Compound & Symmetry & Method & Largest paramagnetic-state d-shell local moment at long times [μB] & Largest unscreened (instantaneous) d-shell local moment [μB] & Quasiparticle mass enhancement 1/Z \\
\hline
BiCo3 & I4/mmm & PBEsol+DMFT & 1.212 & 1.684 & 2.873 \\